We ran r2SCAN+D3(BJ) on an atomically thin sheet of titanium(III) oxychloride (space group Pmmn) (number of layers: 2) and found that its average nearest-neighbor distance is 2.123 Å, its out-of-plane distance between the outermost atoms is 12.59 Å and its average interlayer spacing is 7.573 Å. When the (10-10) surface of zinc telluride (space group P6₃mc) (7.4 Å thin film) is calculated with DFT-PBEsol, the average nearest-neighbor distance is 2.548 Å, the extent of the slab's atomic coordinates along the surface normal is 6.709 Å and the minimum atomic pair distance r_min is 2.489 Å. We ran DFT-PBE on the (010) surface of TaNbAsP (space group Imm2) (6.9 Å thin film) and found that its average nearest-neighbor distance is 2.520 Å, its extent of the slab's atomic coordinates along the surface normal is 5.631 Å and its minimum atomic pair distance r_min is 2.486 Å. When a slab cut parallel to the (11-20) plane of germanium telluride (≈13 Å thick, Ge → Sn substitution at the outermost Ge sites) is calculated with DFT-PBE, the average nearest-neighbor distance is 2.876 Å, the out-of-plane distance between the outermost atoms is 10.93 Å and the separation between a replacement atom and the closest atom in the rest of the thin film is 2.953 Å. When the (010) surface of Zn₂SSe (space group Cm) (5.8 Å thin film) is calculated with DFT-PBEsol, the average nearest-neighbor distance is 2.307 Å, the extent of the slab's atomic coordinates along the surface normal is 4.284 Å and the minimum atomic pair distance r_min is 2.241 Å. We ran DFT-PBE on a slab cut parallel to the (100) plane of barium monosilicide (≈8 Å thick, Ba → Y substitution at the outermost Ba sites) and found that its average nearest-neighbor distance is 2.788 Å, its out-of-plane distance between the outermost atoms is 4.695 Å and its separation between a replacement atom and the closest atom in the rest of the thin film is 2.933 Å. When the (110) surface of thortveitite-type yttrium disilicate (10.7 Å thin film) is calculated with DFT-PBEsol, the average nearest-neighbor distance is 1.737 Å, the extent of the slab's atomic coordinates along the surface normal is 9.619 Å and the minimum atomic pair distance r_min is 1.619 Å. When the (110) surface of chalcopyrite magnesium silicon nitride (space group I-42d) (6.5 Å thin film) is calculated with DFT-PBE, the average nearest-neighbor distance is 1.785 Å, the extent of the slab's atomic coordinates along the surface normal is 5.314 Å and the minimum atomic pair distance r_min is 1.647 Å. When the (11-20) surface of GaAlP2 (space group R3m) (3.9 Å film) is calculated with DFT-PBE, the average nearest-neighbor distance is 2.302 Å, the extent of the slab's atomic coordinates along the surface normal is 2.334 Å and the minimum atomic pair distance r_min is 2.301 Å. We ran rev-vdW-DF2 on a sheet of Sn3S2 (space group P21/m) (1 layer) and found that its average nearest-neighbor distance is 2.583 Å, its out-of-plane distance between the outermost atoms is 6.462 Å, its unit cell dimension a is 3.716 Å and its lattice parameter b is 10.46 Å. When a slab cut parallel to the (001) plane of zirconia (≈8 Å thick, Zr → Sn substitution at the outermost Zr sites) is calculated with DFT-PBEsol, the average nearest-neighbor distance is 2.012 Å, the out-of-plane distance between the outermost atoms is 6.470 Å and the separation between a replacement atom and the closest atom in the rest of the thin film is 1.945 Å. When the (110) surface of TiCu₂Al (space group P4mm) (10.3 Å thin film) is calculated with DFT-PBE, the average nearest-neighbor distance is 2.513 Å, the extent of the slab's atomic coordinates along the surface normal is 8.540 Å and the minimum atomic pair distance r_min is 2.465 Å. When a sheet of HfSnSe2Te2 (space group P2/m) (2 layers) is calculated with rVV10, the average nearest-neighbor distance is 2.817 Å, the out-of-plane distance between the outermost atoms is 10.41 Å and the average interlayer spacing is 6.643 Å. We ran DFT-PBE on the (110) surface of sodium chloride (12.1 Å thin film) and found that its average nearest-neighbor distance is 2.765 Å, its extent of the slab's atomic coordinates along the surface normal is 10.10 Å and its minimum atomic pair distance r_min is 2.712 Å. We ran DFT-PBEsol on the (001) surface of rocksalt tin telluride (space group Fm-3m) (18.9 Å thin film) and found that its average nearest-neighbor distance is 3.000 Å, its extent of the slab's atomic coordinates along the surface normal is 15.73 Å and its minimum atomic pair distance r_min is 2.953 Å. When the (100) surface of PtPdSi₂ (space group Pmn2₁) (3.5 Å thin film) is calculated with DFT (LDA), the average nearest-neighbor distance is 2.396 Å, the extent of the slab's atomic coordinates along the surface normal is 2.533 Å and the minimum atomic pair distance r_min is 2.396 Å.